At the HISS level, a Si vacancy near the interface of SiO2 on the (11-20) face of 4H-SiC (site coordinated to 4 C in the 4H-SiC layer, at a distance of 5.3 Å from interface 1) (remark: one site in one model; the same calculation in HSE06 missed its lab check) shows a transition level above valence band of 4H-SiC (-1/-2) of 2.84 eV and a transition level above valence band of 4H-SiC (-2/-3) of 3.18 eV.